Simulation summary

Within transition-state theory on PBEsol with r2SCAN+rVV10's prefactor, a single Nb atom adsorbed at a close-packed step of W(110) (remark: the same calculation in r2SCAN+rVV10 missed its lab check on barriers) is found to have a terrace hopping rate per path at 25 °C of 4.1 s⁻¹, a terrace hopping rate per path at 100 °C of 890 s⁻¹, a terrace hopping rate per path at 250 °C of 410000 s⁻¹ and a terrace hopping rate per path at 400 °C of 1.2e+07 s⁻¹.
Within transition-state theory on r2SCAN+rVV10, a single Al atom adsorbed at a close-packed step of Ag(100) (remark: this method missed its lab check on barriers) is found to have a terrace hopping rate per path at 25 °C of 150 s⁻¹, a terrace hopping rate per path at 100 °C of 20000 s⁻¹, a terrace hopping rate per path at 250 °C of 5.6e+06 s⁻¹ and a terrace hopping rate per path at 400 °C of 1.3e+08 s⁻¹.